Simulation summary

crystal; symmetry; theory; result
Y2LaCaTe4; Cmmm; DFT-HSE06; D(E) averaged from about 0.4 eV below to about 0.4 eV above EF 0.452 states/eV per atom
Pd9FeTi2; P4/mmm; DFT-r2SCAN; "D(E) averaged from about 0.4 eV below to about 0.4 eV above EF 0.466 states/eV per atom; spin polarization around the Fermi energy -18.34 %; VRH shear modulus G 84.71 GPa; polycrystalline Young's modulus (Hill) 221.6 GPa; stiffness matrix element C11 269.6 GPa; stiffness matrix element C12 154.6 GPa"